{"compound": "Ag", "space_group": "Im-3m", "method": "PET-OMAD-S (machine-learned potential)", "single-crystal elastic constant C11 [GPa]": 107.6, "single-crystal elastic constant C12 [GPa]": 116.0, "single-crystal elastic constant C44 [GPa]": 67.19}
{"compound": "Hf2CoAl8", "space_group": "P4/mmm", "system": "Ti substituting for Hf, 1 in 8", "method": "HSE06 hybrid DFT", "N(E) within ~0.4 eV of EF [states/eV per atom]": 0.310}